1. aqueous cleavage of the B-O bond of [B(OH)F2-OSiH3]⁻ (a cluster model of borosilicate glass) by F⁻, reactants plus 3 explicit H2O, etchant conc. 1 M, dissociative mechanism: ωB97M-V/SMD//B3LYP-D4 (remark: this method missed its lab check; continuum solvation is poor at so high a charge) ΔE_elec of the reactant complex vs. separated reactants -40.0 kJ mol⁻¹, electronic energy of the intermediate relative to the separated reactants (with the bond broken and nothing in its place) 67.7 kJ/mol, electronic energy of the post-reaction complex with respect to the separated reactants -23.5 kJ mol⁻¹
2. Rh-on-Rh(111) thermal ALD (precursor: Rh(acac)(CO)2, first co-reactant: CH3CH2I, second co-reactant: H2), doses: 10 Pa for 2 s then 100 Pa for 10 s then 100 Pa for 10 s, with 5 s purges, acac: acetylacetonate: a mean-field microkinetic model on r²SCAN+rVV10//rev-vdW-DF2 (worse than guessing on published processes) (remark: this model missed its lab check; the model has no sink for the precursor's carbon, so any that stays limits growth; saturation is unsure, as dense layers rebuild the surface; the slab's lower magnetic state isn't used; self-limited growth) net growth per cycle (GPC) of Rh at 200 °C 3.0 atoms/nm², net growth per cycle (GPC) of Rh at 300 °C 4.8 atoms/nm²